Crystal & Symmetry & lab value & Functional & Result \\
\hline
platinum lead selenide Pt$_{3}$Pb$_{2}$Se$_{2}$ & Pmmn, No. 59 & - & r2SCAN+rVV10 & mass per unit volume 12.34 g/cm^3; signed distance to the hull of all other phases (positive above) -1 meV atom⁻¹; cohesive energy E$_{c}$ 4.68 eV/atom; DOS at the Fermi level 0.20 per eV per atom \\
HgIn$_{2}$Te$_{2}$Cl$_{4}$ & P2/m, No. 10 & - & optB86b-vdW & mass per unit volume 4.89 g/cm^3 \\
indium gallium telluride InGaTe$_{5}$ & I-4, No. 82 & - & r2SCAN+rVV10 & mass per unit volume 5.92 g/cm^3; signed distance to the hull of all other phases (positive above) 2 meV atom⁻¹; cohesive energy E$_{c}$ 2.89 eV/atom \\
calcium nickel germanide CaNiGe$_{2}$ & Cmcm, No. 63 & - & r2SCAN & mass per unit volume 5.56 g/cm^3; signed distance to the hull of all other phases (positive above) -11 meV atom⁻¹; cohesive energy E$_{c}$ 4.19 eV/atom; DOS at the Fermi level 0.42 per eV per atom \\
La$_{4}$Lu intermetallic & R-3m, No. 166 & - & r2SCAN & mass per unit volume 6.69 g/cm^3; cohesive energy E$_{c}$ 3.98 eV/atom; DOS at the Fermi level 1.035 per eV per atom \\
LuMgIn intermetallic & P-62m, No. 189 & - & r2SCAN & mass per unit volume 7.20 g/cm^3; signed distance to the hull of all other phases (positive above) -74 meV atom⁻¹; cohesive energy E$_{c}$ 3.23 eV/atom; DOS at the Fermi level 0.13 per eV per atom \\
thallium tin oxide Tl$_{2}$SnO$_{3}$ & Pnma, No. 62 & - & r2SCAN+rVV10 & mass per unit volume 7.67 g/cm^3; signed distance to the hull of all other phases (positive above) 106 meV atom⁻¹; cohesive energy E$_{c}$ 4.03 eV/atom \\
Y$_{2}$NH$_{2}$ & P-3m1, No. 164 & - & optB86b-vdW & mass per unit volume 5.11 g/cm^3; signed distance to the hull of all other phases (positive above) 6 meV atom⁻¹; DOS at the Fermi level 0.31 per eV per atom \\
thallium zirconium chloride Tl$_{2}$ZrCl$_{6}$ & P2$_{1}$/c, No. 14 & Tl2ZrCl6 (Fm-3m): density 4.65 g/cm³ & r2SCAN+rVV10 & mass per unit volume 4.81 g/cm^3; signed distance to the hull of all other phases (positive above) -83 meV atom⁻¹; cohesive energy E$_{c}$ 3.89 eV/atom \\
ilmenite LiNbO$_{3}$ & - & LiNbO3 (trigonal, R3c): density 4.64 g/cm³ (X-ray density) & PBEsol & mass per unit volume 4.45 g/cm^3 \\
potassium sodium beryllium hydride KNaBeH$_{4}$ & P6$_{3}$, No. 173 & - & r2SCAN & mass per unit volume 1.28 g/cm^3; signed distance to the hull of all other phases (positive above) 30 meV atom⁻¹; cohesive energy E$_{c}$ 2.47 eV/atom \\
barium cadmium selenide BaCdSe$_{2}$ & P3m1, No. 156 & - & r2SCAN+rVV10 & mass per unit volume 5.16 g/cm^3; signed distance to the hull of all other phases (positive above) 172 meV atom⁻¹; cohesive energy E$_{c}$ 3.65 eV/atom \\
orthorhombic ThNa2F6 & Immm, #71 & - & r2SCAN & mass per unit volume 5.05 g/cm^3; cohesive energy E$_{c}$ 5.29 eV/atom \\
Ca$_{2}$Au intermetallic & I4/mmm, No. 139 & - & PBEsol & mass per unit volume 5.46 g/cm^3; DOS at the Fermi level 0.55 per eV per atom \\
alpha-TeO$_{2}$ & - & density 5.9 g/cm³ (paratellurite, single crystal, 293 K), cohesive energy 3.57 eV per atom (heats of formation) & r2SCAN & mass per unit volume 5.86 g/cm^3; signed distance to the hull of all other phases (positive above) -63 meV atom⁻¹; cohesive energy E$_{c}$ 3.71 eV/atom \\
CaSO4·2H2O & C2/c & density 2.32 g/cm³ (selenite (gypsum)) & r2SCAN & mass per unit volume 2.34 g/cm^3; signed distance to the hull of all other phases (positive above) 3 meV atom⁻¹; cohesive energy E$_{c}$ 4.33 eV/atom \\